- Y2H2ClI3 (P3m1), neutral Y vacancy (site 1 of 2), 32-atom cell, from the pure elements: PET-OMat-S+D3(BJ) (machine-learned potential) energy of formation 8.33 eV
- Ni2SrAs2O8 (R-3, no. 148), neutral O vacancy (4-fold site), pure-element reservoirs, 52-atom supercell: r2SCAN+rVV10 (remark: doubtful: it includes the strain energy of another functional's geometry) energy of formation 2.19 eV
- Cd5MgS4Te2 (P3m1, no. 156), neutral S vacancy (site 2 of 4), pure-element reservoirs, 36-atom supercell: PET-OMAD-S (machine-learned potential) energy of formation 2.83 eV
- Al3Ti2Hf4C3 (C2/c, no. 15), neutral C vacancy (site 1 of 2), pure-element reservoirs, 24-atom supercell: AM05 (remark: doubtful: it includes the strain energy of another functional's geometry) energy of formation 3.17 eV